{"formula": "N vacancy close to the GaN(1-100)/Si3N4 interface", "case": "0.5 Å deep in GaN from interface 2, site coordinated by 3 Ga and 1 Si", "xc": "HISS", "remark": "one site in one model; a metastable level in HSE06; includes a wider rearrangement of the stack; involves a charge at which the stack's own anions bond to each other; not converged with the cell's size; the same calculation in HSE06 missed its lab check", "E_t − E_v (+3/+2), GaN [eV]": 2.20}
{"formula": "gaseous MnCp(CO)2(OH2)", "case": "name: aquadicarbonyl(cyclopentadienyl)manganese", "xc": "ωB97M-V without VV10//ωB97X-D3(BJ)", "dipole moment μ [D]": 3.48}
{"formula": "Si vacancy (V_Si) near the SiO2/4H-SiC(1-100) interface", "case": "4H-SiC side of interface 1, depth 5.5 Å, site with 4 C neighbors", "xc": "r2SCAN meta-GGA", "remark": "one site in one model; the defect moves or rebonds away from this site; the same calculation in HSE06 missed its lab check", "+2/+1 trap level above the valence band edge of 4H-SiC [eV]": 0.88, "+1/0 trap level above the valence band edge of 4H-SiC [eV]": 1.67, "0/-1 trap level above the valence band edge of 4H-SiC [eV]": 1.36}
{"formula": "amorphous In-Zn oxide (In:Zn = 1:2)", "case": "H atom (neighbours Zn at 1.60 Å (which has 3 O), Zn at 1.69 Å (4 O); nearest O at 2.73 and 2.84 Å) at interstitial H (charge -1; as H on metal; nearest metals Zn at 1.6 Å, Zn at 1.7 Å, Zn at 3.2 Å, Zn at 3.2 Å and Zn at 3.2 Å)", "xc": "LAK on r2SCAN geometries", "remark": "such values missed their lab check, which had only other elements; a learned potential made the glass; usually not the lowest form at this charge; the sign means little, as η is near 1", "C_Q(²H) [MHz]": 0.053, "quadrupolar asymmetry parameter η_Q": 0.91}